DFT results

1T-platinum(IV) sulfide, Br_{S} by r²SCAN+rVV10 with HSE06 band edges (remark: further charges may be stable) -> unpaired-electron count n_unp at a net charge of +1 0.00, unpaired-electron count n_unp at a net charge of -1 2
SnGeO₄ (I4₁md), Al_{Sn} by r²SCAN with HSE06 band edges (remark: further charges may be stable) -> unpaired-electron count n_unp at a net charge of 0 1, unpaired-electron count n_unp at a net charge of -1 0.00
α-zinc diphosphide, Si_{P}, site 8b at 0.18 0.7 0.44 by r²SCAN with HSE06 band edges (remark: further charges may be stable) -> unpaired-electron count n_unp at a net charge of 0 1, unpaired-electron count n_unp at a net charge of -1 0.00
C₁₄H₈Cu₂N₆O (C2/c), V_{O} by r²SCAN+rVV10 with HSE06 band edges (remark: further charges may be stable) -> unpaired-electron count n_unp at a net charge of -1 1
BiPO₄ (bismuth(III) phosphate) (P2₁/m), Pb_{Bi} by r²SCAN with HSE06 band edges -> unpaired-electron count n_unp at a net charge of +1 0.00, unpaired-electron count n_unp at a net charge of 0 1, unpaired-electron count n_unp at a net charge of -1 0.00
Y₂BaTe₄ (Pnma), Yᵢ by r²SCAN+rVV10 with HSE06 band edges -> unpaired-electron count n_unp at a net charge of +3 0.00, unpaired-electron count n_unp at a net charge of +2 1, unpaired-electron count n_unp at a net charge of +1 2
Bi₄P₆Se₁₈ (P1̄), O_{Se}, site 2i at 0.17 0.78 0.3 by r²SCAN+rVV10 with HSE06 band edges -> unpaired-electron count n_unp at a net charge of +1 1, unpaired-electron count n_unp at a net charge of 0 0.00
beta-SrCN2 (R-3m), Na on Sr's site by r²SCAN with HSE06 band edges (remark: further charges may be stable) -> unpaired-electron count n_unp at a net charge of 0 1, unpaired-electron count n_unp at a net charge of -1 0.00
zinc silicate-II, Zn_{Si} by r²SCAN with HSE06 band edges (remark: further charges may be stable) -> unpaired-electron count n_unp at a net charge of 0 2, unpaired-electron count n_unp at a net charge of -1 1, unpaired-electron count n_unp at a net charge of -2 0.00
Sb₂TeSe₂ (R3m), Se_{Sb}, site 3a at 0 0 0 by r²SCAN+rVV10 with HSE06 band edges -> unpaired-electron count n_unp at a net charge of +1 0.00, unpaired-electron count n_unp at a net charge of 0 1, unpaired-electron count n_unp at a net charge of -1 0.00
Y3CuGeS7 (P63), Al on Ge's site by r²SCAN with HSE06 band edges (remark: further charges may be stable) -> unpaired-electron count n_unp at a net charge of 0 1, unpaired-electron count n_unp at a net charge of -1 0.00
Be₂CdSe₃ (Fdd2), Seᵢ by r²SCAN with HSE06 band edges -> unpaired-electron count n_unp at a net charge of +2 0.00, unpaired-electron count n_unp at a net charge of +1 1, unpaired-electron count n_unp at a net charge of 0 0.00, unpaired-electron count n_unp at a net charge of -2 0.00